tetragonal In2AlAs3 (I-4m2, No. 119), at a temperature of 600 K; r²SCAN+rVV10; lattice thermal conductivity 7.6 W/(m K); isotopically pure lattice thermal conductivity 7.6 W/(m K); lattice thermal conductivity in 100 nm grains 3.7 W/(m K); lattice thermal diffusivity 4.9 mm²/s; isochoric heat capacity 1.55 MJ/(m³ K); heat capacity weighted anharmonic linewidth percent of frequency 1.6
cubic LuNi4Cd (F-43m, No. 216); DFT (r2SCAN); resistivity rise at 300 K 0.37 % per K; resistivity at 77 K 1.6 μΩ cm; resistivity of 8nm wire along best of three axes at 300 K 29 μΩ cm; current weighted mean free path at 300 K 11 nm; Drude lifetime at 300 K 29 fs; electronic thermal conductivity by Wiedemann Franz at 300 K 64 W/(m K)